Simulation summary

Task: estimate the rev-vdW-DF2 result for the surface reaction Al(CH3)3* + CuCl* ⟶ Al(CH3)3Cl* + Cu* on the Al-terminated (001) slab of θ-phase CuAl2.
Answer: Cu-Cl distance in the transition state (breaking bond) 3.05 Å, Al-Cl distance in the transition state (forming bond) 2.99 Å, magnitude of the transition state's imaginary frequency (rigid slab) 82 cm-1, net Bader charge on the adsorbate in the transition state -1.24 e and zero-point correction to the forward barrier 0.02 eV

Q: What does rev-vdW-DF2 give for the reaction CuCl* + Si* → Cu* + SiCl* on Cu(111) (remark: the saddle is only one stage's, and another may be higher; DFT didn't follow the whole path)?
A: The Cu-Cl distance in the transition state (breaking bond) is 2.12 Å, the Cl-Si distance in the transition state (forming bond) is 3.09 Å, the magnitude of the transition state's imaginary frequency (rigid slab) is 53 cm-1, the net Bader charge on the adsorbate in the transition state is 0.15 e and the zero-point correction to the forward barrier is -0.01 eV.